Calculated properties

* H-covered Si(111) with one adatom bound to each topmost Si, etch step (*Si)SiHCl2 + H2O(g) → *SiH + SiHCl2(OH)(g) (H2O breaking the last Si-Si back bond), 1.15 nm² cell: transition-state theory on r2SCAN+rVV10 (remark: this method missed its lab check on barriers) log10 of the reaction rate per free site in s⁻¹ from the gas phase at 1 Torr and 25 °C -18.1, log10 of the reaction rate per free site in s⁻¹ from the gas phase at 1 Torr and 250 °C -9.3, log10 of the reaction rate per free site in s⁻¹ from the gas phase at 1 Torr and 600 °C -4.5, log10 of the forward rate constant (s⁻¹) at 25 °C, starting from the adsorbed reactant -12.7, log10 of the forward rate constant (s⁻¹) at 250 °C, starting from the adsorbed reactant -2.9
* silanol-terminated SiO2(101) in the α-cristobalite structure, α_OH = 4.9 OH/nm² (single silanols only), reaction O-SiH3* + N2H4 → O-SiH2(NHNH2)* + H2 (co-reactant's ligand exchange; following O-H* + SiH3(NiPr2) → O-SiH3* + HNiPr2; the grafted Si is bonded to one O of the surface), 1.63 nm² cell: transition-state theory on r2SCAN+rVV10 (remark: this method missed its lab check on barriers; a higher saddle may lie on the way) log10 of the reaction rate per free site in s⁻¹ from the gas at 1 Torr and 200 °C -3.7, log10 of the reaction rate per free site in s⁻¹ from the gas at 1 Torr and 300 °C -3.1, log10 of the reaction rate per free site in s⁻¹ from the gas at 1 Torr and 400 °C -2.6, base-10 logarithm of the rate constant (s⁻¹) at 100 °C, with the adsorbed state as the initial state -4.9, base-10 logarithm of the rate constant (s⁻¹) at 200 °C, with the adsorbed state as the initial state -1.4, base-10 logarithm of the rate constant (s⁻¹) at 300 °C, with the adsorbed state as the initial state 0.9